DFT results

compound & case & functional & remark & result \\
\hline
an isolated pair of neutral Be and Mn atoms & lowest electronic state found, positive if the Mn end is positive & scalar-relativistic r2SCAN & - & dipole moment (0.8 Å apart) 2.71 D; dipole moment (0.9 Å apart) -1.00 D; dipole moment (1 Å apart) 0.36 D; dipole moment (1.1 Å apart) 1.26 D; dipole moment (1.2 Å apart) 1.72 D; dipole moment (1.3 Å apart) 1.88 D \\
N-vacancy defect near the interface between SiO₂ and GaN(11̄00) & 1.8 Å into the GaN from interface 2, at a site bonded to 4 Ga & HSE & one site in one model & net spin moment (charge state +3) 0.00 μB; shortest distance across the vacancy, Ga-Ga (charge state +3) 3.54 Å \\
isolated neutral Ca–Te atom pair & lowest electronic state found, the interaction energy over the bare nuclei's repulsion & scalar-relativistic r2SCAN & not checked against measurements & screening function (0.6 Å apart) 0.0415; screening function (0.7 Å apart) 0.0287; screening function (0.8 Å apart) 0.0208; screening function (0.9 Å apart) 0.0156; screening function (1 Å apart) 0.0118; screening function (1.1 Å apart) 0.00896 \\
anatase-type TiO₂ with 2 substitutional N and 1 vacancy, all on the O sublattice, per 16-formula-unit cell & lowest arrangement found, stress-free, space group Pm & HSE06 on r2SCAN+rVV10 geometries & not checked against measurements & calculated band gap 3.18 eV \\